First-principles data

HfGeSiO6 in P2 by PBE → ΔH_f -2.5 eV/atom
CuAgCl2 in P3m1, No. 156 by SevenNet-l3i5+D3(BJ) (machine-learned potential) → ΔH_f -0.4 eV/atom
GeCO4 in F-43m, No. 216 by SevenNet-l3i5+D3(BJ) (machine-learned potential) → ΔH_f -1.0 eV/atom
AlGa2As3 in Cm, No. 8 by LDA (remark: doubtful: it includes the strain energy of another functional's geometry) → ΔH_f -0.4 eV/atom
ordered Ta0.25Nb0.75N in Pmm2, No. 25 by PBEsol → ΔH_f -1.3 eV/atom
BiTaPI in P3m1 by PBE (remark: doubtful: it includes the strain energy of another functional's geometry) → ΔH_f 0.2 eV/atom
SrPbZrNbO6 in I-4 by PBEsol → ΔH_f -2.7 eV/atom
TlFe3Te3 in P6_3/m, No. 176 by PBEsol → ΔH_f -0.1 eV/atom
Ta2SrAg2Te7 in I4/mmm, No. 139 by PBE → ΔH_f -0.2 eV/atom
WFe6Ba4O16 in C2, No. 5 by PBE+U → ΔH_f -2.3 eV/atom
Ti3TaSi4 in Pm, No. 6 by PBEsol → ΔH_f -0.8 eV/atom
PbHf2Sr3O9 in P-3m1, No. 164 by LDA (remark: doubtful: it includes the strain energy of another functional's geometry) → ΔH_f -3.1 eV/atom